Computed values

1. CsAlF4 (cesium tetrafluoroaluminate) (I-4m2, #119): PBEsol formation enthalpy -3.28 eV/atom
2. Ag3Cu3Sn2 (Pmm2, #25): SevenNet-l3i5 (machine-learned potential) formation enthalpy 0.05 eV/atom
3. WHfTe4, sheet: r²SCAN+rVV10 D(E) averaged from about 0.2 eV below to about 0.2 eV above E_F 0.587 states/eV per atom
4. AlGa2In3N6 (P31m, #157): HSE06@PBE calculated E_g^dir 1.468 eV
5. ordered InP0.25As0.75 (P-43m, #215): rSCAN volume 27.6 Å³/atom
6. NbRu3O8 (Cmmm): PBE cell length a 6.683 Å, cell length b 6.785 Å, c lattice constant 5.822 Å, calculated density 6.593 g/cm³, mean NN distance 1.969 Å, d_min(O–first shell) 1.893 Å
7. ZnCo2Ge (Fm-3m), on the lattice of FeCo2Ge: vdW-DF-cx total magnetic moment per atom 0.02 μB/atom
8. ordered Zr0.5Ti0.5Si (Pmmm, #47), pressurized to 6 GPa: PBEsol (remark: doubtful: the k-mesh, or the interpolation on it, may be too coarse) D(E) averaged from about 0.2 eV below to about 0.2 eV above E_F 0.495 states/eV per atom, average electron speed at the Fermi level 4.995 10⁵ m/s
9. rhombohedral BTO (R3m, #160): LDA (remark: doubtful) lowest q = 0 optical phonon frequency ν_opt (minus sign if imaginary) 173.4 cm^-1, birefringence Δn (n_e − n_o) -0.066; vs measured: BaTiO3 (tetragonal, P4mm): size of the birefringence 0.055 (single crystal, 298 K, negative, n_c - n_a = -0.055)
10. Sc2AlN3 (Immm): LDA (VWN) calculated bandgap energy 0.37 eV
11. WGe3O8 (C2): r²SCAN calculated bandgap energy 1.22 eV
12. MgPbS2 (Pmmn, #59), uniaxially strained by +1% along [100]: LDA calculated E_g^dir 1.485 eV